First-principles data

1. U2Co3Si (P63/mmc), (10-10) surface, thickness t = 4.4 Å: PET-OMat-S (machine-learned potential) surface energy γ 1.97 J m-2
2. Y3Ag2Si4 (C2/m), (010) surface, thickness t = 8.4 Å: DFT-HSE06 (remark: doubtful: it includes the strain energy of another functional's geometry) surface energy γ 1.24 J m-2
3. Y2LuScO6 (P-6m2), (11-20) surface, thickness t = 7.2 Å: DFT-PBEsol surface energy γ 1.27 J m-2
4. Rh8Pt (I4/mmm), (110) surface, 11.4 Å film: DFT-r2SCAN surface energy γ 2.70 J m-2
5. Ta3Mo (Pmma), (100) surface, thickness t = 4.6 Å: optPBE-vdW (remark: doubtful: it includes the strain energy of another functional's geometry) surface energy γ 2.61 J m-2
6. CeScSi (I4/mmm), (001) surface, 7.8 Å film: DFT-PBEsol surface energy γ 0.92 J m-2
7. Mg5PdAg4 (P4/mmm), (110) surface, 9.2 Å film: DFT-HSE06 (remark: doubtful: it includes the strain energy of another functional's geometry) surface energy γ 0.96 J m-2
8. cobalt monogermanide (CoGe) (Pnma), (001) surface, thickness t = 12.1 Å: HISS (remark: doubtful: it includes the strain energy of another functional's geometry) surface energy γ 2.04 J m-2